DFT results

rev-vdW-DF2 run on tBuCOOH adsorbed on bare Cu(111), coverage 1.14 per nm², intact finished: min. d(O–Cu), adsorbate O to surface Cu = 2.11 angstrom